First-principles data

Task: estimate the harmonic transition-state theory on rev-vdW-DF2 result for SiClF3* → SiClF2* + F* on Co/Si-terminated CoSi(100) (remark: this method missed its lab check on barriers; only an estimate, as no saddle converged).
Answer: log10 k_fwd (s⁻¹) at 200 °C 6.0, log10 k_fwd (s⁻¹) at 300 °C 7.0, log10 k_fwd (s⁻¹) at 400 °C 7.8, 300 °C reverse rate constant per site at unit coverages, log10(k/s⁻¹) 1.3 and base-10 logarithm of the reactive sticking coefficient at 300 °C -5.7

Task: estimate the HSE06 hybrid DFT result for polar orthorhombic (Pca21) ZrO2 with Ba on 6.25% of the cation sites and compensating vacancies on 3.12% of the O sites (stress-free, one Zr30Ba2O62 SQS, monodomain, 1 = long axis, 3 = polarization direction with fluorite as the nonpolar reference) (remark: not checked against measurements).
Answer: elastic stiffness C11 306 GPa, elastic stiffness C22 318 GPa, elastic stiffness C33 337 GPa, elastic stiffness C23 100 GPa, elastic stiffness C13 85 GPa and elastic stiffness C12 106 GPa

Q: What does r2SCAN meta-GGA give for Al2O3 [R-3c] (corundum structure, uniaxial tension along [10-10], all other stress components relaxed) (remark: on a k-mesh that may miss the band edges)?
A: The calculated band-gap energy at 10% tensile elongation is 5.96 eV, the calculated band-gap energy at 10.8% tensile elongation is 5.86 eV and the calculated band-gap energy at 12.5% tensile elongation is 5.66 eV.

Q: What does r2SCAN ΔSCF on r2SCAN+rVV10 geometries give for a C atom (in C2H5; bonded to 2 H and C, and to Ir of the surface; one of 2 alike) of the adsorbed product of the step ZnEt* → Zn* + Et* (earlier: ZnEt2 dissociates at its bond to Et) on pristine iridium (111) substrate (at a coverage of 0.98/nm²) (remark: its lab check passed, but had no case like this; the product may have lower forms)?
A: The C 1s core-electron binding energy (CEBE) from EF on a scale anchored to one measured line is 282.95 eV.

Q: What does HSE06 on r2SCAN+rVV10 geometries give for polar orthorhombic (Pca21) HfO2 with Co on 3.12% of the cation sites and compensating vacancies on 1.56% of the O sites (stress-free, one quasi-random Hf31CoO63 cell, uniform polarization reversal through the tetragonal structure) (remark: not checked against measurements)?
A: The polarisation switching barrier is 61.8 meV per formula unit.

Q: What does binary-encounter-Bethe (BEB) theory on Hartree-Fock orbitals with an ωB97M-V threshold give for gaseous FeCp2 (name: bis(cyclopentadienyl)iron) (remark: not checked against measurements; its ionization threshold is unsure; Hartree-Fock's electronic state may differ from DFT's; may be too high, from the shift of the highest orbital)?
A: The electron-impact ionisation rate coefficient for Maxwellian electrons at kT = 2 eV is 4.8e-15 m³/s, the electron-impact ionisation rate coefficient for Maxwellian electrons at kT = 3 eV is 2e-14 m³/s, the electron-impact ionisation rate coefficient for Maxwellian electrons at kT = 5 eV is 7.4e-14 m³/s and the electron-impact ionisation rate coefficient for Maxwellian electrons at kT = 10 eV is 2.6e-13 m³/s.

Task: estimate the B2GP-PLYP-D3(BJ)//ωB97X-D3(BJ) result for the gas-phase electron–IrClBr3 collision process yielding the IrClBr2⁺ fragment ion, a neutral Br atom and 2 free electrons (remark: not checked against measurements; a ground state's spin is unsure).
Answer: minimum energy thermochemically required for the reaction at 0 K 11.04 eV

Task: estimate the r2SCAN+rVV10 result for Zn-Ta co-doped wurtzite GaN with 33.3% Zn and 16.7% Ta on the cation sites (fully relaxed Ga24Zn16Ta8N48 supercell, one special quasi-random structure).
Answer: effective coordination number of Ga 3.9, mean bond length around Ga 1.946 angstrom, effective coordination number of Ta 3.9, mean bond length around Ta 1.948 angstrom, effective coordination number of Zn 3.8 and mean bond length around Zn 2.018 angstrom

Q: What does CCSD(T)//ωB97X-D3(BJ) give for the gas-phase dissociative ionization e⁻ + BH2(NEtMe) → BH2⁺ + NEtMe + 2 e⁻ (remark: not checked against measurements)?
A: The minimum energy thermochemically required for the reaction at 0 K is 13.85 eV.

Task: estimate the r2SCAN meta-GGA result for the V_N-V_B complex in cubic BN (charge state -2) (remark: the vacancy's electrons may be shared out unevenly).
Answer: avg. Bader charge (3 B sites, 2.0 Å from defect center) 1.75 e, avg. Bader charge (3 N sites, 2.1 Å from defect center) -2.20 e, avg. Bader charge (6 B sites, 2.6 Å from defect center) 2.20 e, QTAIM charge of a single N atom 2.6 Å away from the defect centre -2.21 e and avg. Bader charge (3 B sites, 3.2 Å from defect center) 2.20 e

Q: What does HSE06 hybrid DFT give for Hf on Ge's site in zinc-blende GeSi [F-43m]?
A: The nearest-neighbor Hf-Si distance (charge state 0) is 2.52 angstrom and the Hf off-site displacement, q = 0 is 0.91 angstrom.

Q: What does r2SCAN meta-GGA give for an O atom (bonded to 4 In; 3.82 Å from the defect) at interstitial H (charge +1; as a hydroxyl; nearest metals In at 2.9 Å, In at 2.9 Å, In at 2.9 Å, In at 3.1 Å and In at 3.1 Å) in am-In2O3 (remark: not checked against measurements; a learned potential made the glass; without the cell's charged background, about 0.2 eV higher per unit of positive charge; with the core hole its sign may differ)?
A: The O 1s binding energy shift without final-state effects, relative to the O average in the defect-free film is 0.55 eV and the O 1s binding energy shift in the initial-state approximation, relative to the same atom without the defect is 0.17 eV.

Q: What does r2SCAN meta-GGA give for an O atom (bonded to 1 In, 1 Ga and 1 Zn at 1.82 to 2.24 Å) in In-Ga-Zn oxide (amorphous, 2:2:1 metal atomic ratio) (defect-free quenched configuration #1) (remark: such values missed their lab check; a learned potential made the glass)?
A: The nuclear quadrupole coupling constant C_Q of ¹⁷O is 6.45 MHz and the ηQ is 0.36.

Task: estimate the HISS result for O vacancy in the vicinity of the a-SiO2/a-Al2O3 interface (depth 5.2 Å from interface 1 into amorphous Al2O3, site bonded to 4 Al, EF at VBM(a-Al2O3), relative to gas-phase O2 molecules) (remark: one site in one model; not checked against measurements).
Answer: defect formation energy E_f for q = 0 7.28 eV and defect formation energy E_f for q = -1 13.42 eV

Task: estimate the r2SCAN (VASP) result for boron replacing gallium at the intrinsic stacking fault on the (111) plane in GaP [F-43m] (charge state 0).
Answer: Q_Bader(B), site nearest the fault plane 0.5 e, d_min(B–P) at the site closest to the fault plane 2.069 angstrom, off-center displacement of B at the site closest to the fault plane 0.01 angstrom, net atomic charge of B from Bader analysis, far from the fault 0.5 e, d_min(B–P) far from the fault 2.068 angstrom and off-site shift Δr(B) at a site remote from the fault 0.00 angstrom

Q: What does r2SCAN meta-GGA give for an O atom (bonded to 2 In and 1 Ga; 2.90 Å from the defect) at an O vacancy holding two H (charge 0; as two H on metals; the missing O was bonded to 3 In; nearest metals In at 1.9 Å, In at 2.2 Å, In at 2.3 Å, Zn at 2.9 Å and Zn at 3.2 Å) in amorphous In-Ga-Zn oxide (In:Ga:Zn = 4:2:3) (remark: such values missed their lab check; a learned potential made the glass)?
A: The nuclear quadrupole coupling constant C_Q of ¹⁷O is 3.48 MHz and the ηQ is 0.52.

Q: What does r2SCAN on r2SCAN+rVV10 geometries give for intact adsorbed MoOCl4 on amorphous SiO2 surface with OH at an areal density of 4.1 nm⁻² (at a coverage of 0.69/nm²) (remark: one small patch, and a learned potential made the glass; the surface is metastable, as it has a lower form)?
A: The change in vacuum level on adsorption (after minus before) is 0.29 eV.

Q: What does r2SCAN+rVV10 give for tBuCOOH adsorbed on TiN(111), with a full layer of O in the places of the next N, and H on one O in three (molecularly adsorbed at 1.08 per nm²) (remark: an idealized termination)?
A: The shortest O-H···O hydrogen bond length, from the adsorbate's H to the acceptor is 1.64 angstrom, the maximum change in O–H bond length upon adsorption is 0.036 angstrom, the maximum change in C–O bond length upon adsorption is -0.030 angstrom and the largest change in carbon-carbon bond length on adsorption is 0.013 angstrom.

Task: estimate the PBE0-D3(BJ)//ωB97X-D3(BJ) result for the electron-induced heterolytic cleavage TaCl3I → TaCl3⁺ + I⁻ in the gas phase (remark: not checked against measurements).
Answer: minimum energy thermochemically required for the reaction at 0 K 7.58 eV

Task: estimate the RPBE result for the V_Mo-Re_Mo complex in body-centered cubic Mo (lowest-energy structure on the migration pathway) (remark: a rival form or path lies close; the same calculation in PBEsol missed its lab check).
Answer: relaxation volume -6.6 Å³

Q: What does RPBE on r2SCAN+rVV10 geometries give for one yttrium atom on free-standing monolayer 1H-WS2 with one tungsten vacancy (remark: not checked against measurements; a trap on the path costs more to leave; leaving the opening costs more)?
A: The energy barrier for passing through the monolayer from the landing site is 0.21 eV.

Task: estimate the HSE06 (relaxed in HSE06) result for one N atom replacing one O atom in amorphous Ga-Zn oxide (Ga:Zn atomic ratio 1:5) (O site whose first shell was Zn at 1.82, 2.05, 2.12 and 2.18 Å, electron chemical potential at the CBM, atomic chemical potentials set by ½N2 and ½O2) (remark: a learned potential made the glass; not checked against measurements, and a related check on crystals missed; one site in one model).
Answer: E^f (q = +1) 6.04 eV, E^f (q = 0) 4.46 eV and E^f (q = -1) 3.44 eV

Q: What does r2SCAN meta-GGA give for the point defect Mn_Hf in m-HfO2 (μ_tot(q = -1) = 4 μB, μ_tot(q = -2) = 5 μB) (remark: the host also self-traps holes; such values missed their lab check)?
A: The emission linewidth at 0 K for hole capture by the -2 charge state is 0.48 eV.

Q: What does DD-PBE0 on HSE06 geometries give for the point defect N_i in InGaZnO4 [P2/m] (Ga/Zn order: rows, defect charge: +1, spin S: 1, approx. point group: Cs) (remark: this charge is never the stable one)?
A: The combined contribution of all gallium atoms to the net spin magnetisation is 0.01 electrons, the combined contribution of all indium atoms to the net spin magnetisation is 0.07 electrons, the combined contribution of all nitrogen atoms to the net spin magnetisation is 1.20 electrons, the combined contribution of all oxygen atoms to the net spin magnetisation is 0.73 electrons and the combined contribution of all zinc atoms to the net spin magnetisation is 0.00 electrons.

Q: What does r2SCAN+rVV10 give for a short-circuited Mo(110)/Hf0.5Zr0.5O2(001)/Mo(110) capacitor with a polar Pca2_1 film (8-cation-layer monodomain film, cation-ordered, biaxially strained by -1%, sharp interfaces, bcc Mo electrodes strained to the film lattice, P referenced to cubic fluorite) (remark: the same calculation in HSE06 missed its lab check)?
A: The Schottky barrier for electrons ΦBn (P away from the contact) is 1.92 eV, the EC − EF at the interface that the polarisation points towards is 1.91 eV, the hole barrier Φh at the interface with negative bound polarization charge is 2.71 eV and the p-type SBH (polarization into the interface) is 2.72 eV.

Q: What does ωB97M-V//PBE0-D3(BJ) give for the gas-phase reaction MoF4 + SiH4 → MoHF3 + SiH3F (remark: not checked against measurements)?
A: The ΔH(298 K) of reaction is -47.6 kJ mol⁻¹, the G(products) − G(reactants) at 298 K and 1 bar is -51 kJ mol⁻¹, the G(products) − G(reactants) at 500 K and 1 bar is -55 kJ mol⁻¹ and the G(products) − G(reactants) at 700 K and 1 bar is -60 kJ mol⁻¹.

Q: What does PBE0-D3(BJ)//ωB97X-D3(BJ) give for the PdF3 + F⁺ + 2e⁻ channel in the electron ionization of gas-phase PdF4 (remark: not checked against measurements)?
A: The minimum energy thermochemically required for the reaction at 0 K is 19.06 eV.

Task: estimate the optB88-vdW//PBE0-D3(BJ) result for the gas-phase reaction CH3CH2OH → C2H4 + H2O (remark: the same calculation in ωB97M-V missed its lab check on main-group barriers).
Answer: Eyring activation enthalpy at 298 K (single step) 239.5 kJ mol⁻¹

Q: What does r2SCAN meta-GGA give for TaN [Fm-3m] (in tension along [111], other stresses relaxed) (remark: in r2SCAN the structure is unstable, or nearly so, even before it's strained)?
A: The volumetric strain at a tensile strain of 30% is 10.5 %, the volumetric strain at a tensile strain of 32.5% is 12.1 %, the volumetric strain at a tensile strain of 35% is 13.8 %, the volumetric strain at a tensile strain of 37.5% is 15.8 %, the volumetric strain at a tensile strain of 40% is 17.7 % and the volumetric strain at a tensile strain of 42.5% is 19.7 %.

Q: What does r2SCAN-D4/SMD//B3LYP-D4 give for the aqueous oxidation of the Ge-Si bond of Ge(SiH3)2(OH)-SiH3 (a cluster model of SiGe) by H2O2 (3 further explicit waters, etchant at 1 mol/L, multistep oxidation) (remark: this method missed its lab check; the change with temperature is unreliable; ωB97M-V's barriers for Ge and SiGe are far above those from measured etch rates)?
A: The lg(k/s⁻¹) per bond from Eyring theory at 80 °C and c(etchant) = 1 mol/L is 1.4.

Q: What does optB88-vdW//r2SCAN+rVV10 give for the reaction N-H* + Ru(PhEt)(Et-chd) → N-Ru(Et-chd)(PhEt·H)* (Ru(PhEt)(Et-chd) = (1-ethyl-1,4-cyclohexadiene)(ethylbenzene)ruthenium) at a full inhibitor layer of acetic acid (bound by AcOH + NH2* → C2H3O2* + NH3; 4.3 per nm²), less one molecule per cell, on amorphous Si3N4, surface groups: 4.3 NH2/nm² + 4.3 NH/nm² (A = 1.16 nm² per cell) (remark: not checked against measurements; its edge-sharing tetrahedra may be unusually reactive; one patch of a glass that a learned potential made; the slab has a lower form)?
A: The reaction energy with the products still adsorbed, referenced to the separated reactants is 0.60 eV.

Q: What does HSE06 on r2SCAN geometries give for an In atom (bonded to 5 O; 2.71 Å from the defect) at interstitial H (charge +1; as a hydroxyl; nearest metals Zn at 2.3 Å, In at 2.7 Å, Zn at 2.7 Å, Zn at 2.8 Å and In at 2.8 Å) in amorphous In-Zn mixed oxide with a molar In-to-Zn ratio of 1:3 (remark: such values missed their lab check, which had only other elements; a learned potential made the glass)?
A: The ¹¹⁵In NQCC (C_Q) is 252 MHz.